DFT results

HSEsol run on MgTiTa (P4/nmm), (110) slab, 9.2-Å-thick slab finished: vacuum work function = 4.2 eV
HSE06 run on CSi7 (C2/m), (100) surface, 11.2 Å film finished: vacuum work function = 4.5 eV
r2SCAN run on Sr4Mg3Zn2 (C2/m), (110) surface, 4.3 Å film finished: vacuum work function = 2.5 eV
r2SCAN run on CoTeI (Pmmn), two-dimensional crystal, 1 layer thick finished: vacuum work function = 5.2 eV
BEEF-vdW run on HfCoSi (Pnma), (001) slab, 10.5-Å-thick slab finished: vacuum work function = 3.8 eV
HSE06 run on AgCu3Al2 (P3m1), (11-20) surface, 8.2 Å film finished: vacuum work function = 4.4 eV
HSE06 run on HfTi2C (Cmmm), (100) slab, 11.4-Å-thick slab finished: vacuum work function = 4.0 eV
vdW-DF2 run on Pt4PdNi5 (P4/mmm), (101) slab, 10.6-Å-thick slab (remark: doubtful: the cells may differ in a second way, such as a distortion that only some of them made, so their differences needn't come from the stated change) finished: vacuum work function = 5.4 eV
r2SCAN run on PdIn2 (Fddd), (010) slab, 9.8-Å-thick slab finished: vacuum work function = 4.1 eV
LDA run on CuGeP2, slab cut parallel to the (110) plane, approximately 8 Å thick, indexed in the unit cell of the ordered structure finished: vacuum work function = 5.2 eV
r2SCAN+SOC run on Nb2VAu2 (I4/mmm), (001) surface, 22.8 Å film finished: vacuum work function = 4.8 eV
r2SCAN run on WIr2In (P4/mmm), (110) surface, 16.1 Å film finished: vacuum work function = 4.7 eV
HSE06 run on TiPtPdAu (I-4m2), (100) slab, 3.9-Å-thick slab finished: vacuum work function = 5.2 eV
r2SCAN run on LaY4 (R-3m), (0001) slab, 14.4-Å-thick slab finished: vacuum work function = 3.2 eV
r2SCAN+SOC run on TaSn2 (Fddd), (010) slab, 4.9-Å-thick slab finished: vacuum work function = 4.2 eV
r2SCAN run on Mn2AgAl3 (P4/mmm), (110) slab, 7.8-Å-thick slab finished: vacuum work function = 4.6 eV
PBEsol run on TaRhCoZn (F-43m), (110) slab, 6.4-Å-thick slab finished: vacuum work function = 4.7 eV
vdW-DF2 run on MnCo2 (Cmcm), (001) surface, 7.8 Å film (remark: doubtful) finished: vacuum work function = 5.4 eV
r2SCAN run on TaRhNiZn (I-4m2), (100) surface, 3.9 Å film finished: vacuum work function = 4.6 eV
r2SCAN run on CrAu8Ag2 (P-1), (001) slab, 7.6-Å-thick slab (remark: not the ground state) finished: vacuum work function = 4.7 eV
PBEsol run on ZrReS4, two-dimensional crystal finished: vacuum work function = 5.7 eV
r2SCAN run on TaNb2Ru5 (Pbam), (100) slab, 13.5-Å-thick slab finished: vacuum work function = 4.2 eV
r2SCAN run on LaPtGe3 (P2/m), (100) surface, 17.0 Å film finished: vacuum work function = 4.1 eV
HSE06 run on ScAg8 (I4/mmm), (110) slab, 18.3-Å-thick slab finished: vacuum work function = 4.1 eV